Calculated properties

NaB6 (space group No. 221), wavelength: 800, thickness: 10 by DFT (PBEsol) -> a* value 67, CIE b* 29, CIELAB chroma 73, integrated solar absorptance A_sol of an optically flat surface 38 %, visible light transmittance of a film 10 nm thick 96 %, hyperbolic bandwidth 0.00 eV
TiOF (space group P4/mmm), wavelength: 633, thickness: 10 by DFT (r2SCAN) -> a* value 3, CIE b* 28, CIELAB chroma 28, integrated solar absorptance A_sol of an optically flat surface 28 %, visible light transmittance of a film 10 nm thick 90 %, hyperbolic bandwidth 0.71 eV